ordered Ta₀.₇₅Nb₀.₂₅ [No. 225] was studied in MACE-MPA-0 (machine-learned potential), where its bulk modulus equals 186 GPa.